DFT results

Within vdW-DF2, a C-for-Se substitution (CSe) (3-fold site) in laitakarite (Bi4Se3) (1 out of 12) is found to have a substitutional energy of 4.42 eV.
A Ga-for-Ge substitution (GaGe) (4-fold site) in tetragonal MnCo4Ge6 in No. 121 (1 out of 18) was studied in r²SCAN, where its substitutional energy equals -0.34 eV.
An Al-for-Ga substitution (AlGa) (site 4 of 5) in monoclinic InGa5PAs5 in No. 6 (1 out of 10) was studied in optB88-vdW (remark: doubtful: it includes the strain energy of another functional's geometry), where its substitutional energy equals -0.57 eV.
An Ag-for-Ti substitution (AgTi) in rhombohedral Ti3InN in No. 166 (1 out of 21) was studied in r²SCAN, where its substitutional energy equals 2.11 eV.
Within PET-MAD-S 1.6 (machine-learned potential), a Ru-for-Si substitution (RuSi) in 1T-silicon ditelluride (1 out of 9) (remark: doubtful: it includes the strain energy of another functional's geometry) is found to have a substitutional energy of -0.86 eV.
A Sb-for-Si substitution (SbSi) (site 2 of 4) in monoclinic TiNi3Si8 in No. 12 (1 out of 24) was studied in OFR2 (remark: doubtful: it includes the strain energy of another functional's geometry), where its substitutional energy equals 1.82 eV.
Within DFT-LDA, a Si-for-In substitution (SiIn) in chalcopyrite copper indium ditelluride (1 out of 8) (remark: doubtful: it includes the strain energy of another functional's geometry) is found to have a substitutional energy of 1.55 eV.
Within SG4, a Se-for-Bi substitution (SeBi) (3-fold site) in monoclinic BiAt in No. 12 (1 out of 12) (remark: doubtful: it includes the strain energy of another functional's geometry) is found to have a substitutional energy of -0.13 eV.
Within SOGGA, a P-for-N substitution (PN) in hexagonal Zr3GaN2 in No. 194 (1 out of 12) (remark: doubtful: it includes the strain energy of another functional's geometry) is found to have a substitutional energy of 2.51 eV.
Within HSE, a Hg-for-Cu substitution (HgCu) in tetragonal CuBS2 in No. 122 (1 out of 8) (remark: doubtful: it includes the strain energy of another functional's geometry) is found to have a substitutional energy of 3.53 eV.
A Ge-for-Ti substitution (GeTi) in L12 TiRh3 (1 out of 8) was studied in r²SCAN, where its substitutional energy equals 1.60 eV.
Within r²SCAN, Al substituting for Sn (site 3 of 3) in Sn3Ge13 in Cm (1 in 6) is found to have a substitutional energy of -0.01 eV.